First-principles data

compound & space group & theory & mass density [g/cm³] & formation energy ΔE$_{cp}$ relative to the most competing phases [meV atom⁻¹] & cohesive energy E$_c$ [eV per atom] \\
\hline
trigonal BaBi$_2$O$_6$ & P$\bar{3}$1m & r2SCAN+rVV10 & 6.98 & 8 & 4.26 \\